{"formula": "chromium arsenide CrAs", "sg": "P6₃/mmc", "xc": "DFT (r2SCAN)", "K_0 [GPa]": 103}
{"formula": "intermetallic Hf₂Zr₃Rh", "sg": "Cmmm", "xc": "DFT (r2SCAN)", "K_0 [GPa]": 111}
{"formula": "CoFeGe₂O₆", "sg": "C2/c", "xc": "r2SCAN+U", "K_0 [GPa]": 135}
{"formula": "intermetallic Y₃Zn₂Al₄", "sg": "C2/m", "xc": "DFT (r2SCAN)", "K_0 [GPa]": 77}